## Ga1 Ni1 Sn1 [F-43m], substitutional germanium impurity at the gallium site, site fraction 1/8
r2SCAN results
density of states within about 0.4 eV of the Fermi level: 0.337 states/eV per atom